Simulation summary

With r²SCAN with HSE06 band edges, we obtain for Zn on CdSe(000-1) (remark: this method failed a lab check: a barrier's change between two contacts on one III–V crystal; this method failed a lab check: a barrier's change between two nitrides or other such compounds on Si or Ge) an n-type SBH of 0.05 eV and a p-type SBH of 1.37 eV.

With r²SCAN with HSE06 band edges, we obtain for ErAs on InAlP2(001) (remark: this method failed a lab check: a barrier's change between two contacts on one III–V crystal; this method failed a lab check: a barrier's change between two nitrides or other such compounds on Si or Ge; 4f levels left out) an n-type SBH of 0.47 eV and a p-type SBH of 1.76 eV.